Task: estimate the r2SCAN+rVV10 result for Ba$_{8}$As$_{3}$PI$_{4}$ (R-3m, No. 166).
Answer: nearest-neighbour Ba–P distance 3.21 Å, nearest-neighbour Ba–As distance 3.24 Å and nearest-neighbour Ba–I distance 3.68 Å

Q: What does r2SCAN+rVV10 give for silver iodate (Pbca, No. 61)?
A: The nearest-neighbour I–O distance is 1.83 Å and the nearest-neighbour Ag–O distance is 2.34 Å.

Q: What does r2SCAN+rVV10 give for Rb$_{2}$AgAu$_{3}$I$_{8}$ (C2/c, No. 15)?
A: The nearest-neighbour Au–I distance is 2.59 Å, the nearest-neighbour Ag–I distance is 2.85 Å and the nearest-neighbour Rb–I distance is 3.69 Å.

Q: What does r2SCAN+U+rVV10 give for TlCu$_{2}$OsCl$_{8}$ (P-1, No. 2)?
A: The nearest-neighbour Cu–Cl distance is 2.25 Å, the nearest-neighbour Os–Cl distance is 2.29 Å and the nearest-neighbour Tl–Cl distance is 3.13 Å.

Task: estimate the r2SCAN result for potassium sulfite (P-3m1, No. 164).
Answer: nearest-neighbour S–O distance 1.53 Å and nearest-neighbour K–O distance 2.59 Å

Q: What does r2SCAN give for TaNb2Mo (P4/mmm)?
A: The nearest-neighbour Nb–Mo distance is 2.79 Å and the nearest-neighbour Ta–Nb distance is 2.86 Å.

Task: estimate the r2SCAN result for PdCuAuIn (Pmmm, No. 47).
Answer: nearest-neighbour Cu–Au distance 2.77 Å and nearest-neighbour Pd–In distance 2.77 Å

Q: What does r2SCAN+rVV10 give for CsAgPS$_{3}$ (C2/m, No. 12)?
A: The nearest-neighbour P–S distance is 1.99 Å, the nearest-neighbour Ag–S distance is 2.36 Å and the nearest-neighbour Cs–S distance is 3.56 Å.

Q: What does r2SCAN give for NiRh$_{4}$Zn$_{2}$Sn (P4/mmm, No. 123)?
A: The nearest-neighbour Ni–Rh distance is 2.59 Å, the nearest-neighbour Rh–Zn distance is 2.59 Å and the nearest-neighbour Rh–Sn distance is 2.66 Å.

Task: estimate the r2SCAN result for Pd2P (Fm-3m).
Answer: nearest-neighbour Pd–P distance 2.46 Å

Task: estimate the r2SCAN result for MgPdPtGa (F-43m, No. 216).
Answer: nearest-neighbour Mg–Pd distance 2.69 Å, nearest-neighbour Mg–Pt distance 2.69 Å and nearest-neighbour Pd–Ga distance 2.69 Å

Q: What does r2SCAN+rVV10 give for Cs$_{4}$Zr$_{3}$Se$_{14}$ (C2/c, No. 15)?
A: The d$_{NN}$(Se–Se) is 2.38 Å, the nearest-neighbour Zr–Se distance is 2.57 Å and the nearest-neighbour Cs–Se distance is 3.53 Å.